DFT results

We ran G0W0@r2SCAN on 2H-aluminium phosphide and found that its calculated Eg^dir (G0W0+SOC) is 3.61 eV and its calculated G0W0+SOC direct–fundamental gap difference is 0.58 eV. We ran G0W0@r2SCAN on BN (boron nitride) (Imm2, No. 44) and found that its calculated Eg^dir (G0W0+SOC) is 4.02 eV and its calculated G0W0+SOC direct–fundamental gap difference is 0.01 eV.